{"formula": "cubic Dy₆Mn₂₃", "sg": "Fm3̄m, no. 225", "xc": "r2SCAN, with independent particles", "Im(ñ) of the film at 193 nm": 1.66, "193 nm refractive index (RI) of the film": 1.25, "absorber thickness for OD = 3 at λ = 193 nm [nm]": 67}
{"formula": "ErCu2Ga2", "sg": "P4/nmm", "xc": "DFT (r2SCAN)", "phonon-limited resistivity at 300 K along the most conductive direction (r2SCAN, with any spin-orbit correction) [μΩ·cm]": 14.71}